HISS run on silicon vacancy (V_Si) near the interface of SiO2 with (001)-oriented Si0.75Ge0.25 coherently strained to silicon, 0.6 Å into the Si0.75Ge0.25 from interface 2, at a site bonded to 2 O + 2 Si (remark: one site in one model; a metastable level in HSE06; includes a wider rearrangement of the stack; not converged with the cell's size; the same calculation in HSE06 missed its lab check) finished: E(-1/-2) − EV, with EV of Si0.75Ge0.25 = 1.11 eV
HSE06 run on interstitial H near the interface of HfO2/SiO2 on Si0.75Ge0.25(001) strained to Si, 0.5 Å into the Si0.75Ge0.25 from interface 4, the lower (001) face of Si0.75Ge0.25 against SiO2, bonded to 1 Si at charge +1, bonded to 1 Si at charge -1 (remark: one site in one model; a metastable level; this method missed its lab check) finished: E(+1/0) − EV, with EV of Si0.75Ge0.25 = 0.65 eV, thermodynamic transition level (+1/0), energy below the conduction band edge of Si0.75Ge0.25 = 0.26 eV, E(+1/0) − EV, with EV of amorphous HfO2 = 4.16 eV, thermodynamic transition level (+1/0), energy below the conduction band minimum of amorphous HfO2 = 1.40 eV, E(+1/0) − EV, with EV of amorphous SiO2 = 4.73 eV, thermodynamic transition level (+1/0), energy below the conduction band minimum of amorphous SiO2 = 2.75 eV